Q: What does r2SCAN ΔSCF on r2SCAN+rVV10 geometries give for a Sb atom (in C4H10O2Sb; bonded to 2 O, and to N of the surface) of the adsorbed product of the step N-H* + Sb(OEt)3 → N-Sb(OEt)2* + EtOH on (0001)-oriented β-Si$_3$N$_4$ with surface concentrations of 6.0 × 10¹⁴ NH$_2$/cm² and 6.0 × 10¹⁴ NH/cm² (coverage 0.67 per nm²) (remark: its lab check passed, but had no case like this; its calibration, in a metal, may not carry over; the product may have lower forms; less sure, as electrons probably drifted into a level that the hole pulls down)?
A: The Sb 3d5/2 core-level binding energy (CLBE, from the surface's pre-adsorption vacuum level, aligned to one measured peak) is 534.04 eV.

Task: estimate the r2SCAN on HSE06 geometries result for B on Si's site next to B on Si's site in HfSiO4 (I41/amd) (charge -1, spin 1/2, about C1 symmetry, nucleus: B with 4 O at 1.44 to 1.63 Å, part of the defect, 1.63 Å from the atom with the most spin) (remark: this charge is never the stable one).
Answer: ¹¹B quadrupolar coupling constant C$_Q$ 1.65 MHz and integrated spin magnetization in the atom's Voronoi volume -0.016 electrons